{"compound": "C16H6Cl2N4", "space_group": "P21/c", "method": "r²SCAN", "CBM effective mass [m_e]": 2.52}
{"compound": "C₃₆H₃₀Se₆", "space_group": "P-1", "method": "r2SCAN+D3(BJ)", "volume [Å3/atom]": 11.1}
{"compound": "Sr₂GeF₈", "space_group": "C2/m", "method": "r²SCAN", "CBM effective mass [m_e]": 0.69}
{"compound": "Y₄FeNi₃", "space_group": "I4/mmm", "method": "PBEsol", "remark": "without LO-TO splitting", "top zone-centre optical mode [cm^-1]": 203}
{"compound": "Sr2Sc2Se5", "space_group": "Ima2", "method": "r²SCAN", "volume [Å3/atom]": 29.2}
{"compound": "LaPbO₂Br", "space_group": "I4mm", "method": "TASK", "computed minimum direct band gap [eV]": 4.819}
{"compound": "Mg₆TiO₈", "space_group": "Fm-3m", "method": "PBEsol", "volume [Å3/atom]": 10.0}
{"compound": "CsMg₃ZnPAs₂", "space_group": "Pmm2", "system": "(010)-plane biaxial strain: -1.5%", "method": "SCAN0", "computed band gap E_g [eV]": 2.48}
{"compound": "Dy2CuGa", "space_group": "P4/mmm", "system": "-2.25% uniaxial strain along [001]", "method": "HSE06", "remark": "not the ground state", "DOS near E_F (about ±0.2 eV) [states/eV per atom]": 0.535, "spin polarisation in the vicinity of the Fermi level [%]": 12.65, "highest spin moment of any atom [μB]": 5.090, "E_strain [meV/atom]": 2.476, "uniaxial tensile stress (negative in compression) [GPa]": -1.881}
{"compound": "Ca₂FePbO₆", "space_group": "I4/m", "system": "in the unit cell of Sr₂FePbO₆", "method": "r2SCAN-L", "net magnetization [Bohr magnetons per atom]": 0.31}
{"compound": "XeC₂O₄F₂", "space_group": "C2/m", "system": "P = 1 GPa", "method": "HSE06+D3(BJ)", "volume [Å3/atom]": 16.4}
{"compound": "CoRhAs₂", "space_group": "P2₁/m", "method": "PBEsol", "heat of formation [eV per atom]": -0.42}
{"compound": "YBiO₂Te", "space_group": "P2₁/m", "system": "in the unit cell of LaBiO₂Te", "method": "optPBE-vdW", "computed minimum direct band gap [eV]": 1.449}
{"compound": "In₂AlSe₄", "space_group": "I-4", "system": "+1.5% equibiaxial strain in (001), other strain components zero", "method": "PBEsol", "DOS near E_F (about ±0.2 eV) [states/eV per atom]": 0.331, "E_strain [meV/atom]": 1.643, "average of the two in-plane principal stresses (tension taken as positive) [GPa]": 0.780}
{"compound": "HgBiAsSe", "space_group": "R3m", "method": "rMGGAC", "CBM effective mass [m_e]": 0.44}
{"compound": "Ti₃Mo₅", "space_group": "P4/mmm", "system": "(110)-plane biaxial strain: +1.2%", "method": "PBEsol", "volume [Å3/atom]": 15.5}
{"compound": "C10H24As2O4", "space_group": "C2/m", "method": "rVV10", "computed minimum direct band gap [eV]": 3.147}
{"compound": "HfTiCo₂Ge₄", "space_group": "P4mm", "method": "MACE-MPA-0 (machine-learned potential)", "incompressibility [GPa]": 129}
{"compound": "wolframite-type MgWO₄", "space_group": "P2/c", "system": "(001)-plane biaxial strain: +0.5%", "method": "r2SCAN+rVV10", "CBM effective mass [m_e]": 2.20}
{"compound": "PbCa₃O₄", "space_group": "Pm-3m", "method": "WC", "hole effective mass (harmonic mean over directions) [m_e]": 0.100, "Voigt–Reuss–Hill shear modulus [GPa]": 62.82, "Hill-averaged Young's modulus [GPa]": 158.5, "elastic stiffness coefficient c11 [GPa]": 207.1, "elastic stiffness coefficient c12 [GPa]": 62.42}
{"compound": "CoSn₂", "space_group": "I4/mcm", "method": "HSE06", "computed band gap E_g [eV]": 0.00}
{"compound": "Sr₂MoCdO₆", "space_group": "Fm-3m", "method": "r2SCAN+D3(BJ)", "heat of formation [eV per atom]": -2.48}
{"compound": "BaCo₂Ge", "space_group": "P6₃/mmc", "system": "P = 3 GPa", "method": "HSE06", "computed band gap E_g [eV]": 0.00}
{"compound": "GaPO4", "space_group": "P6222", "method": "LAK", "CBM effective mass [m_e]": 0.49}
{"compound": "ZrMnZn₃Hg", "space_group": "R3m", "system": "+2.4% [0001] uniaxial strain, lateral dimensions fixed", "method": "PBEsol", "DOS near E_F (about ±0.2 eV) [states/eV per atom]": 0.519, "spin polarisation in the vicinity of the Fermi level [%]": -26.97, "highest spin moment of any atom [μB]": 2.816, "E_strain [meV/atom]": 3.831, "uniaxial tensile stress (negative in compression) [GPa]": 2.923}
{"compound": "L12 CrPd₃", "system": "(001)-plane biaxial strain: +1.6%", "method": "HSE06", "computed band gap E_g [eV]": 0.00}
{"compound": "VRhAuZn", "space_group": "I-4m2", "method": "BEEF-vdW", "net magnetization [Bohr magnetons per atom]": 0.34}
{"compound": "Sr₂AgO₂I", "space_group": "R-3m", "system": "in the unit cell of Sr₂AgO₂Br", "method": "r²SCAN", "CBM effective mass [m_e]": 0.86}
{"compound": "Hf₃Mn₃Ru₄Ir₂", "space_group": "P4/mmm", "method": "r2SCAN+rVV10", "DOS near E_F (about ±0.4 eV) [states/eV per atom]": 0.510, "spin polarisation in the vicinity of the Fermi level [%]": 64.68, "highest spin moment of any atom [μB]": 3.889}
{"compound": "Ga₅NPAs₃", "space_group": "Cm", "system": "P = 8 GPa", "method": "HSE06", "a-axis length [Å]": 12.35, "length of lattice vector b [Å]": 3.729, "lattice constant c [Å]": 9.122, "mass per unit volume [g cm⁻³]": 5.663, "average distance from each atom to its closest neighbor [Å]": 2.184, "min. N–1NN distance [Å]": 1.935}
{"compound": "C₇H₇NO₂S₄", "space_group": "P2₁/c", "method": "r2SCAN+rVV10", "remark": "doubtful", "hole effective mass (harmonic mean over directions) [m_e]": 4.494}
{"compound": "HfTa₂WO₁₀", "space_group": "P4", "system": "P = 10 GPa", "method": "MS-PBEl", "lowest photon energy hν with α ≥ 10 μm⁻¹ [eV]": 4.002, "589 nm reflectivity [%]": 16.50, "real part of the complex refractive index at 589 nm": 2.368, "extinction coefficient at 589 nm": 0.000, "real part of the complex refractive index at 193 nm": 2.538, "extinction coefficient at 193 nm": 1.208}